Simulation summary

When the etch reaction ZnF2(s) + CH3OH(g) → ZnF(OCH3)(g) + HF(g) of ZnF2 bulk phase (space group P42/mnm) is calculated with rev-vdW-DF2//r²SCAN+rVV10 (remark: only r2SCAN+rVV10 has a lab check's verdict), the overall energy of reaction per atom etched is 2.50 eV.
When MoO2Cl2 adsorbed on a full inhibitor layer of 1-octanethiol (bound by OctSH + OH* → C8H17S* + H2O; 4.5 per nm²), less one molecule per cell, on amorphous Al2O3 with 7.2×10¹⁴ OH/cm² (supercell area of 1.11 nm²) is calculated with r²SCAN+rVV10 (remark: one patch of a glass that a learned potential made; the slab has a lower form), the nearest-neighbour distance from the molecule's Mo to inhibitor S is 2.61 Å, the h(Mo) of the precursor above the uppermost heavy atom of the unperturbed layer is -6.6 Å and the adsorbate net charge from Bader analysis is -0.29 e.
When the reaction P-O + HCl → P-Cl + H-O of one molecule with one P-O bond in P-doped silica glass (PSG, atomic P/Si = 1/8, Si32P4O74 supercell) (single site picked for low TS energy, d(P–O) = 1.58 Å, attacked P coordination 4 O, leaving O coordination 1 P + 1 Si, ∠P–O–Si = 137°) is calculated with rev-vdW-DF2 on r²SCAN+rVV10 geometries (remark: the same calculation in r2SCAN+rVV10 missed its lab check on reaction energies; the glass is a bond-switching model), the energy of the product minus that of the free molecule plus the empty glass is 0.09 eV.
We ran rev-vdW-DF2 on the loss of one O atom from adsorbed CO2 to the Mo(110) surface, leaving CO* and O* (remark: not checked against measurements) and found that its ΔE_rxn (species adsorbed separately) is -1.47 eV.
We ran PBE0-D3(BJ) on the gas-phase reaction TaF4(NEtMe) → TaF4(NHMe) + C2H4 (remark: not checked against measurements) and found that its enthalpy of activation at 298 K (one step) is 287.6 kJ/mol and its entropy of activation at 298 K and 1 bar (one step) is 4 J/(mol K).
When the reaction SiCl3CH3(g) → SiCl2CH3* + Cl* (dissociative adsorption) at two neighbouring top atoms (bare Si and bare Si) on 4H-SiC(0001), otherwise H-terminated (surface supercell of 0.98 nm²) is calculated with RPBE//r²SCAN+rVV10 (remark: not checked against measurements; its electronic state is in doubt), the overall reaction energy, from the separated reactants to the product is -1.34 eV.
When the gas-phase protolysis ScCp3 + HCOOH → Sc(HCOO)Cp2 + CpH is calculated with ωB97M-V//ωB97X-D3(BJ) (remark: this method missed its lab check on transition metals' reaction enthalpies), the reaction enthalpy ΔH_r (298 K) is -127.7 kJ/mol, the ΔG_rxn (100 °C, 1 bar) is -136.9 kJ/mol, the ΔG_rxn (200 °C, 1 bar) is -139.2 kJ/mol, the ΔG_rxn (300 °C, 1 bar) is -141.5 kJ/mol and the ΔG_rxn (400 °C, 1 bar) is -143.7 kJ/mol.
When the gas-phase dissociative ionization e⁻ + MoO2(OEt) → MoO2 + OEt⁺ (rearranged) + 2 e⁻ is calculated with CCSD(T)//ωB97X-D3(BJ) (remark: not checked against measurements; some of this molecule's thresholds have a large triples correction), the thermochemical reaction threshold ΔE(0 K) is 10.91 eV.
We ran ωB97M-V/SMD//B3LYP-D4 on the aqueous cleavage of the Ti-O bond of Ti(OH)3-OSi(OH)3 (a cluster model of a silicate of Ti) by acid hydrolysis with H3O⁺ (extra explicit H2O: 3, etchant: 1 mol/L, reaction type: hydrolysis) (remark: this method missed its lab check; includes the metal's uptake of water; the metal may hold too few waters; forms with a further bridge, which can be much lower, were left out) and found that its electronic energy ΔE of the prereaction complex referenced to the free reactants is -87.9 kJ/mol, its ZPE-uncorrected electronic energy of the Ti–O scission saddle point relative to the separated-reactant limit is -50.6 kJ/mol and its product complex (PC) electronic energy relative to infinitely separated reactants is -60.4 kJ/mol.
We ran scalar-relativistic ωB97M-V on an isolated pair of neutral Nb and Sn atoms (lowest electronic state found, classical scattering by the repulsive part of the potential, by centre-of-mass energy) (remark: not checked against measurements) and found that its momentum-transfer cross section at 100 eV is 5.34 Å², its momentum-transfer cross section at 300 eV is 3.34 Å², its momentum-transfer cross section at 1000 eV is 1.86 Å² and its momentum-transfer cross section at 3000 eV is 1.01 Å².
When the breakup of surface-bound CH3NC(CH3)N into an adsorbed CH3CNCH3 fragment and one nitrogen adatom on the scandium/silicon-terminated (010) face of ScSi (c the shortest axis, b the longest) is calculated with harmonic transition-state theory on RPBE//rev-vdW-DF2 (remark: the program warned about an electronic state), the decadic logarithm of the forward rate coefficient in s⁻¹ at 200 °C is -2.9, the decadic logarithm of the forward rate coefficient in s⁻¹ at 300 °C is -0.3, the decadic logarithm of the forward rate coefficient in s⁻¹ at 400 °C is 1.5 and the log₁₀(k_−1/s⁻¹), reverse step, per site with θ = 1 for each reacting adsorbate, T = 300 °C is 6.8.
We ran spin-polarized r²SCAN+rVV10 on geometries relaxed without spin on a ferroelectric Pca2_1 Hf0.5Zr0.5O2(001) film sandwiched between O-terminated IrO2(100) electrodes under short-circuit conditions (8 cation planes thick, ordered alloy, rutile IrO2 strained to fit the film, abrupt single-domain model, polarization counted from cubic fluorite) (remark: the same calculation in r2SCAN+rVV10 missed its lab check; includes any change in the interface's bonding) and found that its Φ_n(P away from electrode) − Φ_n(P toward electrode) is 1.77 eV.
We ran ωB97X-D3(BJ) on gaseous AuBr3 (name: gold tribromide) and found that its stockholder (Hirshfeld) charge on Au is 0.46 e, its Hirshfeld q_min(Br) is -0.21 e and its Hirshfeld charge of the most positive bromine atom is -0.04 e.
We ran rev-vdW-DF2 on the reaction Rh(acac)(cod)* → Rh(cod)* + acac* on Rh(111) precovered with 0.6 acac per nm² (1.57 nm² cell, acac: acetylacetonate, cod: 1,5-cyclooctadiene) (remark: this method missed its lab check on clean surfaces' barriers; DFT didn't follow the whole path) and found that its intrinsic activation energy of the surface step, from the adsorbed reactant is 0.34 eV and its transition-state level on the energy profile, with the gas-phase reactant as zero is -2.31 eV.
When a free-standing 0.78 nm diameter [110] nanowire of cubic RuSi (ruthenium silicide) (space group Pm-3m) (periodic Ru8Si8 cell of 16 atoms, current parallel to the wire, at 300 K) is calculated with RPBE on rescaled r²SCAN geometries (remark: not checked against measurements), the G_ball (ΔE_F = -0.2 eV) is 5.11 G₀, the G_ball (ΔE_F = -0.1 eV) is 5.47 G₀, the G_ball (ΔE_F = +0.1 eV) is 5.06 G₀ and the G_ball (ΔE_F = +0.2 eV) is 4.59 G₀.
We ran optB88-vdW//r²SCAN+rVV10 on the reaction OH* + aniline → NHPh* + H2O on amorphous HfO2 with 6.7×10¹⁴ OH/cm² (supercell area of 1.19 nm²) (remark: r2SCAN+rVV10 missed its lab check on barriers; one patch of a glass that a learned potential made) and found that its activation barrier from the adsorbed state is 1.08 eV and its saddle-point energy relative to the isolated reactants is -0.34 eV.